We ran r2SCAN on rhombohedral CaZn₄S₄Se [R3m, No. 160] and found that its lowest q = 0 optical phonon frequency ν_opt (minus sign if imaginary) is 14.99 cm-1, its average ε_∞ is 5.226 and its zero-frequency electronic refractive index (directional average) is 2.286. When orthorhombic Ag₂ZnGa [Cmmm, No. 65] is calculated with LDA, the near-Fermi-level density of states (DOS, window half-width ≈ 0.2 eV) is 0.278 states/eV per atom and the mean Fermi speed is 10.01 10⁵ m/s. We ran r2SCAN+SOC on SrLaZnIn [F-43m] and found that its near-Fermi-level density of states (DOS, window half-width ≈ 0.2 eV) is 0.544 states/eV per atom and its mean Fermi speed is 3.703 10⁵ m/s. When orthorhombic Ba₂MgCdPt₄In₂ [C222, No. 21] is calculated with PBEsol, the formation energy is -0.65 eV/atom. When FeSi2 [P4/mmm] (-1% uniaxial strain along [001]) is calculated with PET-OMat-S (machine-learned potential) (remark: without LO-TO splitting), the top zone-centre optical mode is 546 cm-1. When hexagonal Ti₂Sn [P6₃/mmc, No. 194] (+1.5% biaxial strain in the (0001) plane) is calculated with r2SCAN, the out-of-plane strain normal to (0001) is -0.495 %. We ran PET-OMat-S (machine-learned potential) on TiIrGe [P-6m2] (-1.5% uniaxial strain along [0001]) and found that its atomic volume is 15.1 Å^3/atom. We ran HSE06 on TiZrMo2Si2 [I4mm] (remark: without LO-TO splitting) and found that its top zone-centre optical mode is 405 cm-1. When cubic HfAuGa [F4̄3m, No. 216] is calculated with TM, the computed min. direct gap is 0.838 eV. We ran PBEsol on Cs2Li4Br5Cl [I-42m] (at 1 GPa) (remark: without LO-TO splitting) and found that its top zone-centre optical mode is 400 cm-1. When trigonal InAl₂P₃ [P3m1, No. 156] (at 1 GPa) is calculated with PBEsol, the atomic volume is 21.7 Å^3/atom. When monoclinic SbNO [Cc, No. 9] (-0.5% biaxial strain in the (001) plane) is calculated with HSE06, the lowest q = 0 optical phonon frequency ν_opt (minus sign if imaginary) is 124.1 cm-1. We ran optPBE-vdW on hexagonal Sc₂SbS [P6̄m2, No. 187] and found that its near-Fermi-level density of states (DOS, window half-width ≈ 0.2 eV) is 0.533 states/eV per atom and its mean Fermi speed is 3.691 10⁵ m/s. When trigonal BaGe₂Te₃ [P3̄m1, No. 164] is calculated with DD-RSH-CAM, the computed energy band gap is 1.39 eV. We ran PBEsol+SOC on trigonal TaTi₂Si₃C₆ [P3m1, No. 156] and found that its computed energy band gap is 0.00 eV. We ran PBEsol on orthorhombic Al₅P₄Sb [Imm2, No. 44] and found that its hole effective mass m_h* harmonically averaged over directions is 0.338 m₀, its G_VRH is 41.48 GPa, its polycrystalline Young's modulus (Hill) is 105.7 GPa, its isotropic Poisson ratio (VRH) is 0.275 and its empirical Vickers hardness estimate is 6.263 GPa. We ran BEEF-vdW on trigonal HfSnPtS₆ [P312, No. 149] (remark: doubtful) and found that its hole effective mass m_h* harmonically averaged over directions is 1.471 m₀. We ran PET-OMat-S (machine-learned potential) on orthorhombic BeHg₂S₃ [Imm2, No. 44] and found that its lowest q = 0 optical phonon frequency ν_opt (minus sign if imaginary) is 25.50 cm-1, its mean phonon thermal conductivity κ_ph at a temperature of 300 K is 1.435 W m-1 K-1 and its isotopically pure lattice thermal conductivity κ_pure at 300 K, averaged over x, y and z is 1.439 W m-1 K-1. We ran PBEsol on tetragonal Ga₂S₂Te [I4₁md, No. 109] and found that its highest Γ-point phonon frequency of the simulation cell is 376.5 cm-1. When monoclinic SnSi₄O₉ [C2, No. 5] is calculated with DD-RSH-CAM, the computed energy band gap is 5.97 eV. We ran CHGNet 0.3.0 (machine-learned potential) on monoclinic Ba₂Bi₂O₂S₃ [C2/m, No. 12] (-2.25% biaxial strain in the (100) plane, other dimensions held) and found that its strain-induced change in total energy is 3.632 meV/atom and its mean in-plane stress σ_∥ (positive = tensile) is -1.171 GPa. We ran DD-RSH-CAM on trigonal TePI [P3m1, No. 156] (on the lattice of TeAsI) and found that its computed min. direct gap is 1.300 eV. We ran HSE06 on hexagonal ditungsten nitride [P6₃/mmc, No. 194] (+4.5% biaxial strain in the (10-10) plane, other dimensions held) and found that its lowest q = 0 optical phonon frequency ν_opt (minus sign if imaginary) is 48.06 cm-1. When monoclinic Cu₂CdTiS₂Se₂ [C2, No. 5] is calculated with r2SCAN, the ρ_calc is 4.892 g/cc, the average nearest-neighbor distance is 2.351 Å, the cell length a is 12.20 Å, the unit cell dimension b is 5.628 Å, the c is 5.639 Å and the conventional unit cell angle β is 116.8 deg. We ran vdW-DF-cx on tetragonal Ta₃Si [I4/mmm, No. 139] (remark: doubtful) and found that its mean Fermi speed is 3.069 10⁵ m/s. When A15 Nb3Pt [Pm-3n] is calculated with LDA, the near-Fermi-level density of states (DOS, window half-width ≈ 0.2 eV) is 1.232 states/eV per atom. We ran HSE06 on CdHgZn2Te4 [P-4m2] and found that its lowest q = 0 optical phonon frequency ν_opt (minus sign if imaginary) is 29.39 cm-1. When hexagonal chromium monosulfide [P6₃/mmc, No. 194] (on the lattice of CrSe) is calculated with PBEsol, the magnetic moment is 1.80 μB/atom. When InAl3N2As2 [P3m1] (at 10 GPa) is calculated with r2SCAN, the lowest q = 0 optical phonon frequency ν_opt (minus sign if imaginary) is 47.39 cm-1. We ran EAM (force field) on tetragonal Ti₂Al₃ [P4/m, No. 83] and found that its elastic tensor component C44 is 25.21 GPa, its isotropic Poisson ratio (VRH) is 0.321, its longitudinal acoustic velocity (polycrystalline average) is 4.815 km/s, its v_t (polycrystal) is 2.474 km/s and its θ_D from the mean sound velocity is 319.1 K. When monoclinic HgGa₂PbBr₄ [C2/m, No. 12] is calculated with PET-OMat-S (machine-learned potential), the atomic volume is 34.1 Å^3/atom. We ran HISS on orthorhombic Er₂Ni₂Al [Immm, No. 71] and found that its magnetic moment is 1.21 μB/atom.